{"compound": "the (201) twin boundary in monoclinic HfO2", "method": "PBEsol", "remark": "not checked against measurements; the cut leaves faces that lie above the crystal's plain ones", "ideal work of separation [J/m²]": 2.55}
{"compound": "an N dangling bond (backed by two Si) near the interface of Si3N4 on the polar faces of Al0.25Ga0.75N", "system": "5.2 Å into the amorphous Si3N4 from interface 1, the metal face, (0001), of Al0.25Ga0.75N against Si3N4, total charge 0, reaction: N• + H2 → N-H + H", "method": "r2SCAN+rVV10 + transition-state theory with a kT/h prefactor", "remark": "one path at one site in one model; not checked against measurements", "log10(k_f/s⁻¹) with zero-point energy correction at 125 °C": 6.2, "log10(k_f/s⁻¹) with zero-point energy correction at 400 °C": 9.2, "log10(k_rev/s⁻¹) with zero-point energy correction at 125 °C": 4.7, "log10(k_rev/s⁻¹) with zero-point energy correction at 400 °C": 8.3}
{"compound": "diarsenic triselenide (As2Se3)", "space_group": "#12", "system": "arsenic-site tin, on the 4i site with 6 Se neighbours at a mean 2.68 Å", "method": "DD-RSH-CAM", "remark": "this method missed its lab check", "transition level (+/−) above E_v [eV]": 0.77, "transition level (+/−) below E_c [eV]": 0.17}
{"compound": "gas-phase elimination of an atomic bromine anion from CF2Br⁻ to leave CF2", "method": "ωB97M-V//ωB97X-D3(BJ)", "remark": "not checked against measurements", "dissociation energy at 0 K [eV]": 0.37}
{"compound": "a free-standing (100) film of 8 cation layers cut from tetragonal (P42/nmc) ZrO2", "system": "indexed on a 3.6 × 3.6 × 5.2 Å cell, with 1 × (O replaced by NH) on each face per 37 Å² cell", "method": "one-shot HSE06 on r2SCAN+rVV10 orbitals and geometries", "remark": "not checked against measurements; it may have no barrier to the lower form; rough, as the bare film leaves this phase; only metastable", "reaction energy relative to the bare film per O replaced by NH, with NH3 consumed and H2O released (negative if favorable) [eV]": 1.647}
{"compound": "MoO2Cl2 adsorbed on hydroxylated hexagonal La2O3(0001), with 10.0 OH per nm²", "system": "coverage 0.83 per nm², intact", "method": "rev-vdW-DF2//r2SCAN+rVV10", "remark": "not checked against measurements; partly dissociated, with a bond stretched by over 18%; one of several forms of this termination; the surface is metastable, as it has a lower form; a bond of the surface opens", "adsorption energy E_ads (negative = exothermic) [eV]": -2.77}
{"compound": "polar orthorhombic (Pca2_1) ZrO2, Mo on 6.25% of cation sites, compensating cation vacancies on 3.12% of cation sites", "system": "stress-free, one quasi-random Zr29Mo2O64 cell, uniform polarization reversal through the tetragonal structure", "method": "r2SCAN+rVV10", "V‡ per cation site [Å3]": 34.11, "calculated VBM–CBM gap (at the transition state) [eV]": 2.25}
{"compound": "interstitial H near the interface of SiO2 on Si(111)", "system": "2.0 Å into the amorphous SiO2 from interface 2, bonded to 1 O at charge +1, bonded to 1 H at charge -1", "method": "r2SCAN", "remark": "one site in one model; the defect moves or rebonds away from this site; the same calculation in HSE06 missed its lab check", "ε(+1/0) − E_VBM, Si [eV]": 0.42, "ε(0/-1) − E_VBM, Si [eV]": 0.76}